Calculated properties

compound; space group; functional; result
Cs4TlNp3O12; Im-3m; r²SCAN; ΔEf -2.56 eV/atom
SrRh2B2; #139; r²SCAN; "G 65.2 GPa; elastic modulus 161 GPa; Poisson's ratio (μ) 0.23; mass per unit volume 6.53 g cm⁻³; incompressibility K 90.0 GPa; universal anisotropy index A^U 2.1"
Mg3Al; #221; r²SCAN; "optical dielectric constant (real part, 633 nm) -29; imaginary part of the dielectric constant at a wavelength of 633 nm 20"
Hf2Ni2InBi; #122; r2SCAN shifted to the HSE06 gap+SOC; "computed absorption edge offset above Eg 0.47 eV; E_onset (direct absorption, α = 10/μm) 1.23 eV; α_direct at λ = 589 nm 46 per μm; ideal solar cell efficiency for a 0.5 μm thick absorber with direct absorption only 4.2 %"
La2InRhO6; #14; r²SCAN; "E_hull 13 meV atom⁻¹; cohesive energy 5.86 eV/atom; mass per unit volume 7.41 g cm⁻³"
LaNi4Zn2; #139; r²SCAN; "ε″ (interband, 3 eV) 12; ε″ (interband, 5 eV) 6.5"
Fe3Co3Si2; Pmmm; r²SCAN; mean atomic volume 10.9 Å³ per atom
ZrTaAlC; #187; r²SCAN; "Ta quadrupolar coupling constant CQ (absolute value) 528 MHz; highest pure quadrupole resonance frequency of tantalum 113 MHz; EFG Vzz (C) 0.12 ×10²¹ V/m²; ηQ(C) 0.00"
K2MoAs2O9; #14; HSE; "computed minimum direct band gap 4.31 eV; computed band gap with SOC 4.31 eV"
YOAt; #129; r2SCAN+rVV10; "Y 4d orbital occupancy per atom 1.3; occupied Y 4d band centre relative to the VBM -3.48 eV; O 2p orbital occupancy per atom 4.9; occupied O 2p band centre relative to the VBM -3.52 eV; At 6p orbital occupancy per atom 5.3; occupied At 6p band centre relative to the VBM -1.75 eV"
Pb3O2(SO4); P21/m; HSE; "computed minimum direct band gap 3.94 eV; computed band gap with SOC 3.70 eV; computed min. direct gap (incl. SOC) 3.76 eV"
Pd2ZnIn2; #71; r²SCAN; "elastic constant C11 160 GPa; elastic constant C12 110 GPa; elastic constant C13 73.2 GPa; elastic constant C22 168 GPa; elastic constant C23 75.8 GPa; elastic constant C33 147 GPa"